Compound  Symmetry  Theory  Result  experiment
EuGe2-type barium disilicide  -  r²SCAN+rVV10  density 4.25 g/cm³; energy above competing phases 12 meV/atom; cohesive energy 4.41 eV/atom; states at Fermi level 0.28 per eV per atom  density 4.26 g/cm³ (high-pressure form, EuGe2 type)
tetragonal SmBi$_2$O$_4$Cl  P4/mmm  r2SCAN  density 8.07 g/cm³; energy above competing phases -91 meV/atom  -